compound, case, functional, remark, areal density of Pb(film)–Sr(electrode) contacts [per nm²], minimum Pb(film)–Sr(electrode) interatomic distance d_min [Å], "average Pb–Sr contact length (Pb in the film, Sr in the electrode) [Å]"
short-circuited SrRuO3/PbTiO3/SrRuO3 (001) capacitor with a tetragonal P4mm film and RuO2-terminated electrodes, "17 cation planes thick, ending in PbO, cubic perovskite SrRuO3 strained to fit the film, abrupt single-domain model, with Ca in place of all the outermost cations at its top interface, polarized away from the top interface, at the interface that the polarization points toward", r²SCAN+rVV10, not checked against measurements, 6.6, 3.89, 3.89